Calculated properties

amorphous InGaZnO_x (In/Ga/Zn molar ratio 3/1/2), O atom (bonded to 1 Ga and 2 Zn; to 1 In, 1 Ga and 2 Zn without the defect; 1.51 Å from the defect) at interstitial H (charge -1; as a hydroxyl; nearest metals Zn at 2.5 Å, Ga at 2.6 Å, Zn at 2.6 Å, Zn at 2.6 Å and In at 2.7 Å); r2SCAN (remark: not checked against measurements; a learned potential made the glass; it may ionize in a larger cell; metals trap two of the electrons, and in HSE06 such forms are almost never as stable as charge +1; includes a lasting rearrangement of the glass; without the cell's charged background, about 0.2 eV higher per unit of positive charge; with the core hole its sign may differ); initial-state O 1s binding-energy shift (relative to its element's mean in the defect-free film) -0.37 eV; initial-state O 1s binding-energy shift (relative to the same atom without the defect) -0.74 eV
H-passivated Ge(110) (one H per top-layer Ge), recoil ejection of GeH from the surface, single trajectory, recoil energy 8.827 eV, whole GeH group kicked along the outward surface normal, 3 Ge–Ge bonds to the surface, group's Ge atom 1.26 Å below the topmost atom, 1.36 nm² cell, 0 K; r2SCAN molecular dynamics; magnetic moment within the GeH's atomic spheres (at 10.6 fs) 0.00 μB; magnetic moment within the GeH's atomic spheres (at 22.31 fs) 0.00 μB; magnetic moment within the GeH's atomic spheres (at 35.15 fs) 0.22 μB; magnetic moment within the GeH's atomic spheres (at 50.46 fs) 0.30 μB; magnetic moment within the GeH's atomic spheres (at 70.26 fs) 0.16 μB; magnetic moment within the GeH's atomic spheres (at 92.3 fs) 0.14 μB
bimolecular gas-phase addition step SiH4 + WOF4 → WH(SiH3O)F4; ωB97X-D3(BJ); Hirshfeld charge on the W in the first reactant 1.01 e; Si-H distance (reacting bond in the second reactant) 1.48 Å; Si-H Mayer bond order (reacting bond in the second reactant) 0.96; Hirshfeld charge on the Si in the second reactant 0.29 e
AlHI⁺ + I + 2e⁻ channel in electron ionization of gaseous AlHI2; B2GP-PLYP-D3(BJ)//ωB97X-D3(BJ) (remark: not checked against measurements); thermochemical threshold energy at 0 K 10.54 eV
aqueous conversion of [MoOCl2(OH)2(H2O)]⁻ (octahedral, doublet) to [MoOCl2(OH)2]⁻ (trigonal bipyramidal, doublet), balancing H2O in the liquid state; ωB97M-V/SMD//B3LYP-D4 with 12 explicit outer waters and a learned potential's vibrations (remark: not checked against measurements; unsure by about 10 kJ/mol); standard Gibbs energy change at 25 °C 2.0 kJ/mol
monoclinic (P21/c) HfO2 with La on 6.25% of the cation sites and Nb on 6.25% of the cation sites, clamped to the polar phase's (001) plane at 0% biaxial strain, in its own lowest orientation, one quasi-random Hf28La2Nb2O64 cell; PBEsol (remark: not checked against measurements); shortest edge of the pseudocubic cell 5.056 Å; middle edge of the pseudocubic cell 5.252 Å; longest edge of the pseudocubic cell 5.284 Å
gaseous YF3⁺, doublet, cation of: yttrium trifluoride; ωB97X-D3(BJ); shortest Y-F distance (center to ligand) 1.912 Å; longest Y-F distance (center to ligand) 2.103 Å; smallest F-Y-F angle 56 degrees; largest F-Y-F angle 116 degrees
TiN(001)–amorphous Al2O3–TiN(001) junction with O added at an areal density of 5.2 nm⁻², N atom (bonded to 5 Ti at 2.04 to 2.17 Å; 4.0 Å from the defect's centre; in the electrode's outer plane) at La on Al's site (3.6 Å into the amorphous Al2O3 from the electrode's outer plane) in a stack; r2SCAN ΔSCF (remark: atoms' shifts narrowly missed their lab check; one small model of the interface; the stack has a lower, rebuilt form; includes a wider rearrangement of the stack; atoms move off their sites); core-level N 1s binding energy (from the Fermi level, calibrated to one measured line) 396.30 eV; core-level N 1s binding-energy shift (relative to the mean line inside the electrode without the defect) -0.99 eV
EtOH adsorbed on hydroxylated bixbyite In2O3(111), with 3.4 bridging OH per nm², associative (non-dissociative) adsorption at 0.56 nm⁻²; HSE06-D3//r2SCAN+rVV10 (remark: not checked against measurements); adsorption energy (negative if bound) -1.26 eV
α-cristobalite SiO2(101) slab terminated by 4.9 single Si–OH groups per nm² of surface, etch step (*O)3Si(NH2) + HF(g) + H2O(g) → (*O)2SiF(NH2) + *OH + H2O(g) (HF breaking the Si-O back bond, with H2O as the proton's relay), 1.63 nm² slab model; HSE06-D3(BJ)//r2SCAN+rVV10 (remark: r2SCAN+rVV10 missed its lab check on barriers; a better way to the gas may need less); overall barrier (largest rise from any state to a later one, desorption included) 1.57 eV
180° polarization domain wall on (31-40) in wurtzite-structure GaN, IDB* wall with one kink per 3.5 unit cells, moving by kink propagation, +1% biaxial strain in the basal plane; PBEsol (remark: not checked against measurements); wall energy 334 mJ/m²; barrier for the whole wall to move one step 136.1 mJ/m²; change in polarization across the wall 260.1 μC/cm²
gaseous CH3CH(CH3)NHCCH; PBE0-D3(BJ); dipole moment 1.89 D; HOMO energy -6.22 eV; calculated HOMO-LUMO gap 5.98 eV; zero-point energy 340.6 kJ/mol; standard entropy at 298 K 350 J/(mol K)
ligand dissociation Ir(CH3C(O)CC(CH3)O)(C2H4)2* → Ir(C2H4)2* + CH3C(O)CC(CH3)O* on the (211) facet of Ir; RPBE//rev-vdW-DF2; activation barrier from the adsorbed reactant 0.15 eV
monoclinic ZrO2 (P21/c), Mg on Zr's site next to a vacancy of O, in its lowest form at each charge; HSE06 (remark: the supercell may bias an open shell's anisotropy; not checked against measurements); slope of the formation energy with tensile biaxial strain in the (001) plane (charge -1, Fermi level at the valence band top) -17 meV/%; slope of the formation energy with tensile strain under uniaxial stress along [100] (charge -1, Fermi level at the valence band top) -41 meV/%
bare Cu(111), tricarbonyl(2,3-dimethylbutadiene)ruthenium adsorbed on a full inhibitor layer of butylphosphonic acid (bound by BuPO3H2 → PC4H10O3* + ½ H2; 5.4 per nm²), less one molecule per cell,, 1.48 nm² cell, gas at 10 Pa; transition-state theory on optB88-vdW//r2SCAN+rVV10 (remark: not checked against measurements; the reference layer relaxed to a lower form; with estimated vibrations); log10 of the equilibrium fractional coverage by the intact molecule, ignoring reactions (250 °C) -9.3
beta-Ga2O3 (C2/m), (Be(Ga)–Cl(O)) defect complex, charge 0, at a 4-fold site of Ga and a 3-fold site of O, Cs symmetry, local vibrational mode: the 2nd highest of 2; r2SCAN (remark: may lie within the host's longitudinal optical band); share of the mode's kinetic energy (on the defect's Be) 0.38; share of the mode's kinetic energy (on a nearby O) 0.09; share of the mode's kinetic energy (on an O 1.63 Å from the defect's Be) 0.08; share of the mode's kinetic energy (on an O 1.59 Å from the defect's Be, the higher in share of 2 such) 0.06; share of the mode's kinetic energy (on an O 1.59 Å from the defect's Be, the lower in share of 2 such) 0.05
antipolar orthorhombic (Pbca) ZrO2 with La on 3.12% of the cation sites and Nb on 3.12% of the cation sites, stress-free, one quasi-random Zr30LaNbO64 cell; r2SCAN (remark: not checked against measurements); energy relative to the polar Pca21 phase -9.8 meV per formula unit
a Si dangling bond (backed by two O and one Si) near the interface of SiO2 on Si0.75Ge0.25(110) strained to Si, 1.4 Å into the amorphous SiO2 from interface 1, total charge 0, reaction: Si-H → bare Si + H in a nearby bond; HSE06 (remark: one path at one site in one model; the bonds that change differ from those named; a lower spin state wasn't relaxed; this method missed its lab check); forward barrier 3.13 eV; reverse barrier 0.69 eV
decomposition of surface-bound SiHOH to surface-bound SiOH and hydrogen adatom on Mo(111); harmonic transition-state theory on optB88-vdW//rev-vdW-DF2 (remark: the same calculation in rev-vdW-DF2 missed its lab check on barriers); log10 of the forward rate constant in s⁻¹ (200 °C) 11.8; log10 of the forward rate constant in s⁻¹ (300 °C) 12.0; log10 of the forward rate constant in s⁻¹ (400 °C) 12.2; log10 of the backward rate constant in s⁻¹ (300 °C, per site at unit coverages) 9.3
second intermediate in the cleavage of the In–O bond of the In2O3 cluster model InF2(H2O)-OIn(OH)2(H2O) by HF2⁻ in aqueous solution, 3 further explicit waters, etchant at 1 mol/L, a path on which the metal first binds the new group; at this point: with the bond whole and a new group other than water on the metal; B3LYP-D4/C-PCM; In-O distance (bond to the leaving group) 2.190 Å
H-passivated Si(001)-(2×1) with one Sb atom immediately below the reaction site, reaction H* + H* → H2(g) (recombinative desorption) at the two atoms of one dimer (Si-H and Si-H), lateral cell area of 2.36 nm²; HSE06-D3(BJ)//r2SCAN+rVV10 (remark: not checked against measurements); reaction energy (to the separated products) 1.11 eV; reaction energy (to the adsorbed products, before desorption) 1.06 eV; desorption energy of the gaseous product 0.05 eV
beta-Si3N4 (P63/m), Ti on Si's site next to a vacancy of N, charge -3, spin 1, on the N site with 3 Si at a mean 1.74 Å, about Cs symmetry, nucleus: Si with 4 N at 1.65 to 1.76 Å, 3.31 Å from the atom with the most spin, mean of 2 alike; DD-PBE0 on HSE06 geometries (remark: the ground state is unsure); net spin on the atom (in its Voronoi cell) 0.011 electrons
loss of one Cl atom from adsorbed SiCl2I2 to the surface, forming SiClI2* and Cl*, on Si-terminated NiSi2(111); optB88-vdW//rev-vdW-DF2 (remark: not checked against measurements); reaction energy (each species adsorbed separately) -1.18 eV
reaction [Ru(H2O)6]³⁺ + C6H5O3⁻ ⇌ [Ru(C6H5O3)(H2O)4]²⁺ + 2 H2O in aqueous solution, ligand, in any protonation state: maltolate; ωB97M-V/SMD//B3LYP-D4 with 12 explicit outer waters (remark: this method missed its lab check; the method's mean absolute error on like measurements is 1.8 log units); log10 of the binding constant at 25 °C 14.0; standard Gibbs energy of reaction at 25 °C -80.2 kJ/mol
borosilicate glass with four B to 15 Si (modelled as Si30B8O72), reaction Si-O + HF → Si-F + H-O of one molecule with one Si-O bond, at one 1.63 Å bond picked as typical, with the attacked Si bonded to 4 O, and the leaving O to 2 Si at an angle of 124° to the bond, with the molecule beside it, before it reacts; r2SCAN+rVV10 (remark: the glass is a bond-switching model); distance from the attacked Si to the leaving O 1.63 Å; distance from the attacked Si to the molecule's F 5.05 Å; distance from the molecule's F to the transferred H 0.95 Å; distance from the leaving O to the transferred H 3.17 Å
an isolated pair of neutral Sc and Pt atoms, lowest electronic state found, classical scattering by the repulsive part of the potential, by centre-of-mass energy; scalar-relativistic ωB97M-V (remark: not checked against measurements); momentum-transfer cross section (at 100 eV) 4.14 Å²; momentum-transfer cross section (at 300 eV) 2.69 Å²; momentum-transfer cross section (at 1000 eV) 1.53 Å²; momentum-transfer cross section (at 3000 eV) 0.819 Å²
Si(100)-(2×1):Cl with one Cl per dimer atom, butanethiol adsorbed, 1.18 nm² slab cell, gas phase at 10 Pa; transition-state theory on optB88-vdW//r2SCAN+rVV10 (remark: not checked against measurements); log10 of the equilibrium fractional coverage by the intact molecule, ignoring reactions (250 °C) -8.6
electron-induced fragmentation of a free SiF3(NiPr2) molecule into SiF3 + NiPr2⁺ + 2e⁻ with the ion in a rearranged structure; ωB97M-V//ωB97X-D3(BJ) (remark: not checked against measurements); thermochemical threshold energy at 0 K 9.68 eV
ligand-exchange pathway from Zn(CH3)2 + AlH3 to ZnH(CH3) + AlH2(CH3) in the gas phase; ωB97X-D3(BJ); Zn-C distance (reacting bond in the first reactant) 1.94 Å; Zn-C Mayer bond order (reacting bond in the first reactant) 1.01; Hirshfeld charge on the Zn in the first reactant 0.48 e; Al-H distance (reacting bond in the second reactant) 1.59 Å; Al-H Mayer bond order (reacting bond in the second reactant) 0.95; Hirshfeld charge on the Al in the second reactant 0.49 e
bare wurtzite ZnO(10-10), reaction Zn(OCH3)2* + 2 H* (on O) → Zn vacancy holding 2 H + Zn(OCH3)2(g) at a top Zn atom (originally bonded to 3 O), 1.34 nm² cell; r2SCAN+rVV10 (remark: not checked against measurements); desorption energy of the etch product 3.78 eV
Ru (P63/mmc), free-standing 0.86 nm diameter [10-10] nanowire, 20 atoms per repeat; PBEsol on rescaled r2SCAN geometries (remark: this method missed its lab check on elements' work functions); work function 4.40 eV
P on S's site in free-standing monolayer PdS2 (pentagonal); HSE06 (remark: a charge is only barely stable); most stable charge with Fermi level in mid gap 0.00 e; highest stable charge 1 e; lowest stable charge -1 e